r2SCAN meta-GGA gives HfNbN2 in #123 an enthalpy of formation of -1.51 eV/atom.